First-principles data

| crystal | case | method | remark | ¹⁷O a_iso [MHz] | ¹⁷O HFC tensor principal value of least magnitude [MHz] | intermediate-magnitude principal value of the ¹⁷O hyperfine tensor [MHz] | principal value of A(¹⁷O) with the largest magnitude [MHz] |
|---|---|---|---|---|---|---|---|
| reduced-density amorphous InGaZnO₄ (ρ = 4.75 g cm⁻³) | O atom (neighbours Ga at 1.91 Å (which has 4 O), Zn at 2.02 Å (4 O), In at 2.18 Å (4 O), In at 2.21 Å (5 O); 3.13 Å from the defect) at an O vacancy with one H 3.1 Å away (charge 0; as H on metal; the missing O was bonded to 1 In, 1 Ga and 1 Zn; the metals nearest to the vacant site are In at 1.7 Å, Zn at 2.2 Å, Zn at 3.2 Å, In at 3.4 Å and Ga at 3.4 Å) | LAK on r²SCAN geometries | not checked against measurements; a learned potential made the glass; this form is never the stable one in HSE06 | -65.3 | -54.5 | -54.9 | -86.6 |